Calculated properties

Q: What does PBEsol give for the bcc Mo(110) / AlAu2-terminated P21/m AuAl(101) junction (listed from the bottom up, matched at 13:3 surface cells, strained by up to 1.7%, each crystal's close-packed rows turned from the last one's by 6°) (remark: the same calculation in r2SCAN missed its lab check; an idealized interface; a lower structure may exist)?
A: The work of adhesion between lower Mo and upper AuAl is 3.18 J m-2.

Task: estimate the r²SCAN with semicore states result for an In atom (bonded to 5 O at 2.06 to 2.15 Å) in low-density non-crystalline InGaZnO4 (mass density 5.24 g/cm³) (no defects, quench #1) (remark: such values missed their lab check, which had only other elements; a learned potential made the glass).
Answer: ¹¹⁵In nuclear quadrupole coupling constant (C_Q) 243 MHz

Task: estimate the PBEsol result for t-ZrO2:Ba (P42/nmc) with 3.12% Ba on the cation sublattice and 1.56% charge-compensating V_O on the O sublattice (epitaxial constraint: polar phase (111), biaxial strain +2%, orientation of lowest energy for this phase, 1 SQS, Zr31BaO63) (remark: not checked against measurements; the tetragonal cell is distorted, and is tetragonal only on average).
Answer: pseudocubic short-axis length 5.121 Å, intermediate-length cell edge in the pseudocubic setting 5.144 Å and longest pseudocubic lattice constant 5.217 Å

Task: estimate the r²SCAN+rVV10 result for a polar o-phase (Pca21) ZrO2 (011) film with 10 layers of metal ions and vacuum on both sides (bare slab, polar direction along c, face labels follow the polarization of the bulk-truncated structure) (remark: not checked against measurements).
Answer: energy of the parent bulk crystal relative to the bulk monoclinic (P21/c) phase 34.8 meV per cation